Task: estimate the r2SCAN+rVV10 result for YScAlInN$_4$ [No. 10].
Answer: calculated E$_{gap}$ 1.85 eV

Q: What does DFT (LDA) give for a CuVO$_3$(010) slab [No. 8] (slab thickness = 6.3 Å)?
A: The calculated E$_{gap}$ is 0.37 eV.

Task: estimate the HISS result for an InGa$_4$P$_4$Sb(100) slab [No. 44] (slab thickness = 7.9 Å).
Answer: calculated E$_{gap}$ 2.02 eV

Task: estimate the DFT (LDA) result for a Zr$_2$TaRh(110) slab [No. 123] (slab thickness = 4.6 Å).
Answer: calculated E$_{gap}$ 0.00 eV

Experimentally, Ga0.2In0.8As (alloy, F-43m) has a band gap of 0.51 eV (film, 300 K, direct, epitaxial single crystal on (100) GaAs, n = 1e17 to 1e18 cm-3, electroreflectance).
Task: estimate the DFT-HSE06 result for an In$_4$GaAs$_5$(100) slab [No. 82] (slab thickness = 14.2 Å).
Answer: calculated E$_{gap}$ 1.29 eV

Q: What does HSE06+D3(BJ) give for a 2D slab of TiTe$_5$ [No. 63] (layer count 2)?
A: The calculated E$_{gap}$ is 0.00 eV.

Q: What does DFT-HSE06 give for TlCO₂H(001) [Pnna] (5.8 Å thin film)?
A: The calculated E$_{gap}$ is 4.03 eV.

Task: estimate the TM result for a 2D slab of HRhS$_2$ [No. 31] (1L nanosheet).
Answer: calculated E$_{gap}$ 0.81 eV

Task: estimate the DFT-r2SCAN result for a CoNiTe$_4$(010) slab [No. 12] (slab thickness = 5.7 Å).
Answer: calculated E$_{gap}$ 0.00 eV

Q: What does DFT-HSE06 give for Rh$_2$Pt [No. 139]?
A: The calculated E$_{gap}$ is 0.00 eV.

Task: estimate the DFT-HSE06 result for a Ga$_3$NPAs(010) slab [No. 44] (slab thickness = 5.5 Å).
Answer: calculated E$_{gap}$ 0.64 eV

Task: estimate the HISS result for the (11-20) surface of PdZnF6 [R-3] (12.5 Å film).
Answer: calculated E$_{gap}$ 3.74 eV

Q: What does DFT-PBEsol give for a (010) slab of RbCo$_3$O$_6$ (approximately 13 Å thick, indexed in the unit cell of the ordered structure)?
A: The calculated E$_{gap}$ is 0.00 eV.

Task: estimate the DFT-HSE06 result for a (001)-oriented surface of cobalt phosphoselenide (CoPSe) [No. 198] (slab thickness = 5.5 Å).
Answer: calculated E$_{gap}$ 0.59 eV

Q: What does DFT-HSE06 give for NbNi$_4$Al$_5$ [No. 123]?
A: The calculated E$_{gap}$ is 0.00 eV.

Task: estimate the DFT-HSE06 result for Mg$_2$CdSe$_2$Te [No. 36].
Answer: calculated E$_{gap}$ 2.78 eV